DFT results

CH₂C(C)C(CH₂)CH₂/Ru(101̄5); rev-vdW-DF2; minimum bond length from adsorbed-species carbon to surface ruthenium 2.04 Å; d_max(C-C) within the adsorbate 1.49 Å